First-principles data

TaNi (space group P4/nmm) by HISS+SOC => calculated energy band gap 0.00 eV
ScMoO2 (space group R-3m), (10-10) surface, 4.4 Å film by HSE06 hybrid DFT => calculated energy band gap 0.00 eV
La2CdAs4 (space group P-4m2) by r2SCAN meta-GGA => calculated energy band gap 0.00 eV
BaI<sub>4</sub> (space group P-1) by r2SCAN meta-GGA => calculated energy band gap 1.87 eV